Calculated properties

When a ruthenium-on-tin substitution in rutile SnO2 (charge 0, spin 1, about D2h symmetry, nucleus: Ru with 6 O at 1.98 to 2.01 Å, part of the defect and with the most spin) is calculated with HSE06 hybrid DFT (remark: transition-metal guests' couplings missed their lab check; the orbital term is left out, and may be large), the isotropic hyperfine coupling constant a_iso for ruthenium-101 is 80.0 MHz and the ¹⁰¹Ru uniaxial hyperfine parameter (A∥ − A_iso)/2 is -19.2 MHz. We ran PBEsol on HSE06 geometries on a ruthenium-on-germanium substitution in rutile GeO2 (charge 0, spin 1, about D2h symmetry, nucleus: Ru with 6 O at 1.95 Å, part of the defect and with the most spin) (remark: transition-metal guests' couplings missed their lab check; the orbital term is left out, and may be large) and found that its isotropic hyperfine coupling constant a_iso for ruthenium-101 is 51.4 MHz and its ¹⁰¹Ru uniaxial hyperfine parameter (A∥ − A_iso)/2 is -17.0 MHz. When a ruthenium-on-titanium substitution in tetragonal SrTiO3 (charge +1, spin 3/2, about C1 symmetry, nucleus: Ru with 6 O at 1.90 to 1.96 Å, part of the defect and with the most spin) is calculated with PBEsol on HSE06 geometries (remark: transition-metal guests' couplings missed their lab check; some of the distortion may be the host's own; the orbital term is left out, and may be large), the isotropic hyperfine coupling constant a_iso for ruthenium-101 is 43.5 MHz and the ¹⁰¹Ru uniaxial hyperfine parameter (A∥ − A_iso)/2 is 0.10 MHz.